crystal  case  theory  remark  vertical PL energy, conduction band electron captured by the defect at q = +1 [eV]  vertical optical transition energy for hole ionization at q = +1 [eV]
zinc-blende gallium(III) arsenide  substitutional Cr impurity at the Ga site (Cr_Ga), net spin 2 μB at charge +1 and 3 μB at charge 0  HSE  may be a broken-symmetry spin state; such energies were too low in their lab check  1.14  0.21